Computed values

dehydrated a-SiO2 (strained, exposed Si sites, 1.4 free OH nm⁻²), O atom (bonded to H and C; donating an H bond to O) of intact adsorbed acetic acid, coverage 0.69 per nm² by PBEsol ΔSCF on r2SCAN+rVV10 geometries (remark: not checked against measurements; one small patch, and a learned potential made the glass; the surface is metastable, as it has a lower form; at best metastable, as a reacted form is lower) → XPS chemical shift of O 1s vs. O bonded to H and C in the free AcOH molecule 0.13 eV